Within PBEsol on HSE06 geometries, vanadium at the Si position in beta-Si3N4 (charge 0, spin 1/2, about Cs symmetry, nucleus: V with 4 N at 1.84 to 1.87 Å, part of the defect and with the most spin) (remark: transition-metal guests' couplings missed their lab check; the orbital term is left out, and may be large) is found to have a ⁵¹V isotropic HFCC of -75.8 MHz and a dipolar ⁵¹V hyperfine coupling T (A∥ = a_iso + 2T) of 90.4 MHz.

Within HSE06, As on N's site next to interstitial F in wurtzite GaN (P63mc) (charge 0, spin 1/2, about Cs symmetry, nucleus: Ga with 4 N at 1.93 to 1.95 Å, 4.5 Å from the atom with the most spin, mean of 2 alike) (remark: this charge is never the stable one; rough, as it's sensitive to the k-mesh; the isotropic part lacks core polarization) is found to have a smallest-magnitude principal value of the ⁶⁹Ga hyperfine tensor of -5.17 MHz, an intermediate-magnitude principal value of the ⁶⁹Ga hyperfine tensor of -10.8 MHz and a gallium-69 hyperfine parameter along the principal axis of strongest coupling of -11.5 MHz.

B on Al's site next to Si on Al's site in wurtzite AlN (P63mc) (charge -1, atom: B with 3 N at 1.66 to 1.68 Å and 2 Al at 2.19 to 2.21 Å, part of the defect) was studied in HSE06 ΔSCF on r2SCAN geometries (remark: such values missed their lab check, which had only other elements), where its B 1s core-level binding energy shift relative to substitutional B on the Al site in charge state 0 equals -3.25 eV.

Bi at the B position in c-BAs (atoms exchanged with reservoirs of the pure elements) was studied in rev-vdW-DF2 with HSE06 band edges (remark: not converged with the cell's size; not checked against measurements), where its defect formation enthalpy with the Fermi energy at midgap equals 6.23 eV and its thermodynamically stable charge state at EF = E_VBM + Eg/2 equals 1 e.

Interstitial F complexed with Ti at the Zr position in baddeleyite (ZrO2) (charge -2, spin 1/2, about C1 symmetry, nucleus: O with 1 Ti at 2.00 Å and 2 Zr at 2.03 to 2.04 Å, 2.0 Å from the atom with the most spin) was studied in HSE06, where its a_iso(¹⁷O) equals 4.67 MHz, its ¹⁷O dipolar hyperfine coupling T (A∥ = a_iso + 2T) equals -2.15 MHz, its CQ(¹⁷O) equals 1.77 MHz, its electric field gradient asymmetry parameter equals 0.58, its local spin population from Voronoi analysis equals 0.016 electrons and its integrated s spin density inside the atomic PAW sphere equals -0.001 electrons.

Within r2SCAN+rVV10//rev-vdW-DF2, the reaction Hf(cyclo[C(CH2)CHCHCHCH])(CH3O)(MeCp)(CH3)* → Hf(CH3O)(MeCp)(CH3)* + cyclo[C(CH2)CHCHCHCH]* on Si-terminated HfSi(210) (axes b < c < a) (remark: the same calculation in rev-vdW-DF2 missed its lab check; an adsorbate's ring lies on the surface, and has nearly left its metal) is found to have an Ea from the adsorbed reactant of 0.52 eV.

Within r²SCAN, an O-site vacancy complexed with a Hf-site vacancy in baddeleyite-type HfO2 (3-fold Hf-coordinated O site, mean distance 2.08 Å, total magnetic moment 0 μB for q = -2 and 1 μB for q = -3, metastable configuration for q = -3) (remark: this method missed its lab check) is found to have a (3−/2−) CTL above the VBM of 4.39 eV and a (3−/2−) CTL below the CBM of 0.19 eV.

Within HSE06, a two-Si-coordinated N dangling bond with extra H near the interface of Si3N4 and the polar faces of GaN (Si3N4/GaN interface #1 (Ga-polar, (0001)), 5.4 Å on the amorphous Si3N4 side) (remark: one site in one model; shallow levels aren't counted; a lower structure may be missing; a form with H as a separate proton is probably lower) is found to have a defect charge q stable over the whole GaN bandgap of 0.00 e.

gaseous AsHI (name: hydridoiodoarsenic) was studied in G0W0@ωB97X-D3(BJ)//ωB97X-D3(BJ) (remark: not checked against measurements), where its BE of occupied level 1 (levels counted from the highest, degeneracies grouped) equals 8.7 eV, its BE of occupied level 2 (levels counted from the highest, degeneracies grouped) equals 9.7 eV, its BE of occupied level 3 (levels counted from the highest, degeneracies grouped) equals 10.2 eV, its BE of occupied level 4 (levels counted from the highest, degeneracies grouped) equals 11.0 eV, its BE of occupied level 5 (levels counted from the highest, degeneracies grouped) equals 11.1 eV and its BE of occupied level 6 (levels counted from the highest, degeneracies grouped) equals 11.3 eV.

Within HSE06-D3(BJ)//r2SCAN+rVV10 with a ωB97M-V cluster correction, the reaction O-SiCl3* + H2O + pyridine → O-SiCl2(OH)* + pyridine·HCl (co-reactant's ligand exchange; following O-H* + SiCl4 → O-SiCl3* + HCl; the grafted Si is bonded to one O of the surface) on α-cristobalite SiO2(101) with a single-silanol surface concentration of 4.9 × 10¹⁴ cm⁻² (in-plane supercell area of 1.63 nm²) (remark: not checked against measurements) is found to have an energy of co-adsorbing both molecules before reaction, negative if bound of -1.74 eV, a ΔE_rxn (separated reactants → separated products) of -0.57 eV, an energy change on going from infinitely separated reactants to surface-bound products, before any desorb of -2.15 eV and a ΔE for desorption of the volatile product of 1.57 eV.

The recoil ejection of H2O from the surface of amorphous Al2O3 with surface OH, after rearrangement (center-of-mass impulse on H2O along the outward normal, with its O atom 1.98 Å below the highest atom and 1 O-Al bond to the substrate, cell area 1.11 nm², T = 0 K) was studied in RPBE on r2SCAN geometries (remark: not checked against measurements; a learned potential made the glass), where its energy to remove a neutral H2O fragment to infinity without any relaxation equals 1.12 eV.

N at the O position complexed with In at the Zn position in O1 Zn1 (charge +1, spin 1/2, about C1 symmetry, nucleus: O with 4 Zn at 1.96 to 2.05 Å, 3.19 Å from the atom with the most spin) was studied in HSE06, where its a_iso(¹⁷O) equals -7.65 MHz, its ¹⁷O dipolar hyperfine coupling T (A∥ = a_iso + 2T) equals -7.79 MHz, its CQ(¹⁷O) equals -0.86 MHz, its electric field gradient asymmetry parameter equals 0.14, its local spin population from Voronoi analysis equals 0.043 electrons and its integrated s spin density inside the atomic PAW sphere equals 0.001 electrons.

a Ga vacancy containing extra H near the interface of amorphous HfO2 on amorphous InGaZnO4 (in the amorphous InGaZnO4, 1.0 Å away from interface 1) was studied in HSE06 (remark: one site in one model; the defect moves or rebonds away from this site; not checked against measurements), where its binding energy Eb referenced to an isolated H atom, positive for a bound state, with the defect charge unchanged at -2 equals 5.04 eV.

CH3OH adsorbed on the Rh(211) surface with 1.7 preadsorbed EtCp ligands per nm² (in-plane cell area 1.78 nm²) was studied in RPBE//rev-vdW-DF2 (remark: the same calculation in rev-vdW-DF2 missed its lab check on clean surfaces), where its surface binding energy of the adsorbate, Eb (negative if bound) equals -0.03 eV.

Within ωB97M-V//r2SCAN+rVV10, Hf(NEtMe)4 adsorbed on Ge(100)-(2×1), with one OH and one H on each dimer, and every OH on the same side of the row (coverage 0.39 per nm², reacted: HfC12H33N4 (with H from the surface, on O)) (remark: not checked against measurements; other products may be lower) is found to have an energy change on reactive adsorption of the gas-phase molecule (negative if exothermic) of -2.64 eV.

Within binary-encounter-Bethe (BEB) theory on G0W0 levels//ωB97X-D3(BJ), gaseous IrO(OH) (name: hydroxooxoiridium) (remark: not checked against measurements) is found to have a σ_ion (total, electron impact, 70 eV) of 9.46 Å², a σ_ion (total, electron impact, 100 eV) of 9.44 Å², a σ_ion (total, electron impact, 200 eV) of 7.88 Å², a σ_ion (total, electron impact, 500 eV) of 4.84 Å² and a σ_ion (total, electron impact, 1000 eV) of 2.99 Å².